DFT results

According to rev-vdW-DF2, CO on NH-terminated TiN(111), with 1 ML NH in the next-layer N sites (molecularly adsorbed at 1.08 per nm²) (remark: an idealized termination; a bond of the surface opens) has a d_min(C_ads-N_surf) of 1.22 Å.